Simulation summary

r2SCAN gives a Ga atom (with a share of the trapped electrons; neighbours O at 1.92, 1.93 and 1.96 Å; nearest metal Ga at 2.58 Å; 1.51 Å from the defect) at an O vacancy (charge 0; the missing O was bonded to 2 Ga and 1 Zn; nearest metals Ga at 1.5 Å, Ga at 1.6 Å, Zn at 2.1 Å, Zn at 3.4 Å and Ga at 3.5 Å) in amorphous mixed oxide of indium, gallium and zinc in the atomic proportions 1:2:1 (remark: not checked against measurements; a learned potential made the glass; with the core hole its sign may differ) an initial-state ΔBE(Ga 1s) vs. the Ga mean in the defect-free film of 0.46 eV and a Ga 1s BE shift (initial state only, same atom, defective minus pristine) of 0.28 eV.
rev-vdW-DF2 on r2SCAN+rVV10 geometries predicts that an Ru adatom on monolayer 1H-MoS2 (free-standing, one S vacancy in the upper face) under 6% biaxial tension (remark: the same calculation in r2SCAN+rVV10 missed its lab check) has an E_b at the lowest-energy site, relative to the free atom (positive = bound) of 6.09 eV, a penetration transition-state energy vs. free atom of -4.75 eV, an energy relative to an adatom on the pristine sheet at its deepest site of -2.56 eV and an E_TS for penetration vs. adatom on the pristine sheet of -1.23 eV.
HSE06 on r2SCAN geometries predicts that 4H-SiC (P63mc) at a substitutional Al doping level of 7.6×10²⁰/cm³ (1.56% of Si lattice sites) (ordered neutral h-site dopants, 4 C neighbors, undoped-host lattice (r2SCAN), site sym. 3m, w/o SOC) (remark: this method missed its lab check; another form is close in energy, and other methods may prefer it) has a free-hole optical mass m_opt of 1.08 m₀ and a bare plasma energy of 0.982 eV.
r2SCAN on r2SCAN+rVV10 geometries gives a vacancy of Ba paired with a vacancy of O at the 180° domain wall on (100) in tetragonal BaTiO3 (with a and b clamped to SrTiO3, charge 0, defect at (0, 0, 0) and (-0.5, -0.5, 0) of the non-polar parent's cell, one defect per 65 Å² of wall, wall moving held flat) (remark: not checked against measurements; the defect partly reverses its neighbours) a barrier to the wall stepping through the defect in the more favourable direction of 0.180 eV, an activation energy for the domain wall to step through the defect (harder direction) of 0.193 eV, an overall barrier to wall passage through the defect, lower-barrier direction of 0.364 eV and an overall energy barrier for the domain wall to pass the defect, harder direction of 0.401 eV.
HSE06 ΔSCF on r2SCAN geometries predicts that an In atom (neighbours O at 2.11, 2.12, 2.14, 2.15 and 2.16 Å; nearest metal Zn at 3.19 Å; 2.42 Å from the defect) at interstitial H (charge +1; as a hydroxyl; nearest metals Zn at 2.2 Å, Zn at 2.3 Å, In at 2.4 Å, Zn at 2.8 Å and In at 2.9 Å) in amorphous oxide of In and Zn in the atomic ratio 1:1 (remark: not checked against measurements; a learned potential made the glass; without the cell's charged background, about 0.2 eV higher per unit of positive charge) has an In 3d core-level binding energy shift relative to the In average in the defect-free film of 0.05 eV.
scalar-relativistic r2SCAN predicts that the Ne–V pair (neutral atoms, isolated) (head-on approach along the lowest potential curve found, at the stated c.m. energy) (remark: not checked against measurements; r2SCAN's free V atom has a configuration that isn't the lowest in CCSD(T)) has a distance of closest approach at 1 eV of 1.820 angstrom, a distance of closest approach at 3 eV of 1.595 angstrom, a distance of closest approach at 10 eV of 1.346 angstrom, a distance of closest approach at 30 eV of 1.104 angstrom and a distance of closest approach at 100 eV of 0.811 angstrom.
r2SCAN ΔSCF on r2SCAN+rVV10 geometries gives a C atom (bonded to H, 2 C and Mo; one of 6 alike) of intact adsorbed Mo(C6H6)2 on bare Mo(110) surface (surface coverage 0.89 nm⁻²) (remark: its lab check passed, but had no case like this; partly dissociated, with a bond stretched by over 18%; at best metastable, as a reacted form is lower) a C 1s binding energy (referenced to the Fermi level, calibrated to one measured line) of 284.61 eV.
HISS gives the Si_N defect in aluminum nitride (AlN) (net spin moment: 2 μB for charge +3, 3 μB for charge +2) (remark: one charge is never the lowest (negative U); the spin is unsure; a lower electronic state was found; one vibration describes it poorly; such barriers missed their lab check, and real ones can be far lower) a Marcus electron-capture barrier, q = +3 of 0.79 eV, a classical activation energy for hole capture at charge +2, from the CC diagram of 0.01 eV and a nonradiative hole capture barrier in the Marcus approximation, charge state +2 before capture of 0.01 eV.
PBE0-D3(BJ)/SMD//B3LYP-D4 predicts that the cleavage of the Hf–O bond of the hafnium silicate cluster model HfF3-OSi(OH)3 by HF2⁻ in water (3 extra explicit H2O, [etchant] = 1 M, incoming ligand coordinates to the metal first) (remark: this method missed its lab check; includes the metal's uptake of water; the metal may hold too few waters; forms with a further bridge, which can be much lower, were left out) has a free energy of the pre-reaction complex with respect to the isolated reactants at 25 °C of -88.3 kJ mol⁻¹, a relative Gibbs energy of TS1 (Hf-F formation, 25 °C, separated reactants taken as zero) of -45.4 kJ mol⁻¹, a Gibbs free energy of the first intermediate (bond intact, new non-water ligand on the metal) relative to the separated reactants at 25 °C of -105.2 kJ mol⁻¹, a ΔG(separated reactants → TS2) at 25 °C (H transfer) of -96.6 kJ mol⁻¹, a ΔG(separated reactants → Int2) at 25 °C, with the bond still intact and a new ligand other than water on the metal of -94.3 kJ mol⁻¹ and a relative Gibbs energy of TS3 (Hf-O scission, 25 °C, separated reactants = 0) of -56.1 kJ mol⁻¹.
PBE0-D3(BJ)/SMD//B3LYP-D4 gives the aqueous cleavage of the Si-F bond of Si(OSiH3)3-F (a cluster model of fluorinated SiO2) by HO2⁻ (keeping its O-O bond) (3 extra explicit H2O, [etchant] = 1 M, associative pathway) (remark: this method missed its lab check; the change with temperature is unreliable) a lg(k/s⁻¹) per bond from Eyring theory at 80 °C and c(etchant) = 1 mol/L of 6.1.
r2SCAN gives the complex formed by two interstitial oxygen atoms in Cu (space group No. 225) (108-atom host supercell, solutes separated by 4.30 Å, no host atom adjacent to both, 6 copper atoms around each oxygen) (remark: not checked against measurements) a pair binding energy (positive when binding is favorable) of 0.027 eV.
LDA predicts that a rutile TiO2/SiO2 (100) superlattice (stress-free stack of alternating 3- and 3-cation-plane slabs, P2/m, ideal rutile coordinate system, evaluated for one domain at 0 K and constant strain) (remark: the same calculation in r2SCAN+rVV10 missed its lab check; undoped rutile TiO2 comes out much too soft) has a smallest principal static dielectric constant ε_s,min of 21.3, an intermediate principal component of the diagonalized static dielectric tensor of 30.3 and a maximum principal static relative permittivity of 79.3.
B2GP-PLYP-D3(BJ)//ωB97X-D3(BJ) gives the gas-phase reaction e + MoH2Cl3 → MoH2Cl2⁺ + Cl + 2e with rearrangement of the fragment ion (remark: not checked against measurements; a ground state's spin is unsure) a thermochemical onset at 0 K of 12.03 eV.
LDA gives polar orthorhombic (Pca21) ZrO2 with Gd on 6.25% of the cation sites and Nb on 6.25% of the cation sites (stress-free, one quasi-random Zr28Gd2Nb2O64 cell, uniform polarization reversal with oxygen crossing the cation planes, through Pbcm) (remark: not checked against measurements) a ferroelectric switching barrier of 122.4 meV per formula unit, an end-point energy difference of the switching path (final minus initial) at fixed dopant arrangement of 0.6 meV per formula unit and a spontaneous polarization P_s (half the switched charge along c) of 66.0 μC/cm2.
DD-RSH-CAM gives interstitial P in CaF2 (space group Fm-3m) (remark: this charge state isn't settled) a shortest P–F separation, defect charge +5 of 1.56 angstrom, a shortest P–F separation, defect charge +3 of 1.59 angstrom, a shortest P–F separation, defect charge +1 of 1.95 angstrom, a shortest P–F separation, defect charge 0 of 1.84 angstrom, a shortest P–F separation, defect charge -1 of 1.74 angstrom and a shortest P–Ca separation, defect charge -3 of 2.48 angstrom.
r2SCAN+rVV10 predicts that Si(100) slab with HF uptake of 0.8 molecules per square nanometre, built from the bare p(2×2) surface with buckled dimers (simulation cell with a 1.18 nm² cross-section parallel to the surface) (remark: from a provisional projection) has an ICOHP_avg,before of retained Si–Si back bonds for surface Si that ends up bonded to 1 added F of -5.43 eV and an average back-bond ICOHP to Si after surface modification (unbroken bonds, surface Si with 1 added F) of -5.47 eV.